Computed values

Within LAK, Cr_W in HfWSi (space group Pnma, orthorhombic) (on 1 of 8 sublattice sites) is found to have a DOS within ~0.4 eV of E_F of 0.370 states/eV per atom. Within WC, YScCS (space group R3m, rhombohedral) (remark: doubtful: it includes the strain energy of another functional's geometry) is found to have a formation energy per atom of -1.46 eV/atom. The (11-20) surface of Ti2VMoC4 (space group R3m) (6.0 Å film) was studied in r²SCAN, where its γ_surf equals 3.18 J m⁻². W_Sc in Sc4Ir7Ge6 (space group Im-3m, cubic) (on 1 of 8 sublattice sites) was studied in SevenNet-0 (machine-learned potential), where its substitutional energy equals 2.48 eV. Within mBEEF, a (110) slab of FrK2As (space group Fm-3m, cubic) (thickness t = 8.8 Å) is found to have an ionisation energy of 2.56 eV. Sc4HfRu (space group P4/mmm) was studied in GGA-PBEsol, where its elastic stiffness coefficient c33 equals 96.22 GPa, its elastic stiffness coefficient c44 equals 41.12 GPa, its Poisson's ratio (Hill) equals 0.290, its longitudinal sound velocity v_l (polycrystalline) equals 4.575 km/s, its polycrystalline transverse sound velocity equals 2.487 km/s and its Θ_D (elastic) equals 299.3 K. TaTi2O6 (space group P42/mnm, tetragonal) was studied in PBEsol+SOC, where its net magnetic moment μ equals 0.11 μB per atom. Within HSE, a (11-20) slab of Sr3SSe2 (space group P-3m1, trigonal) (thickness t = 10.8 Å) is found to have a calculated min. direct gap of 2.608 eV. Within HISS, Ti2Ni2Sn (space group P42/mnm, tetragonal) is found to have a calculated band gap of 0.00 eV. A neutral Ti vacancy (14-fold site) in Ti6IrGe2 (space group P-62m) (27-atom cell, from the pure elements) was studied in PET-OMAD-S (machine-learned potential), where its formation energy E_f equals 2.22 eV. A (11-20) slab of Pt2PdTe6 (space group P-31m, trigonal) (thickness t = 10.5 Å) was studied in HSE (remark: doubtful: it includes the strain energy of another functional's geometry), where its γ_surf equals 0.49 J m⁻². Within r2SCAN0, PbSi2Ge2O9 (space group Ama2, orthorhombic) (remark: doubtful: it includes the strain energy of another functional's geometry) is found to have a PbSi4O9–PbGe4O9 mixing energy (P-6c2 endmembers as reference) of 26.45 meV atom⁻¹. Within LAK, Pd3B (space group P6322, hexagonal) is found to have a DOS within ~0.4 eV of E_F of 0.337 states/eV per atom. An ultrathin sheet of TaCo2Te3 (space group P21/m, monoclinic) (2-layer) was studied in vdW-DF, where its net magnetic moment μ equals 0.35 μB per atom. Ru_Mg in antifluorite Mg2Ge (on 1 of 32 sublattice sites) was studied in r²SCAN, where its cell parameter a equals 6.346 Å, its average distance from the dopant site to its 4 nearest neighbors equals 2.678 Å and its relative change in volume per atom equals -0.973 %. Within r²SCAN, neutral Vac_Ge in Sr2ZnGeN (space group P-1, triclinic) (30-atom supercell) is found to have a DOS within ~0.4 eV of E_F of 0.188 states/eV per atom.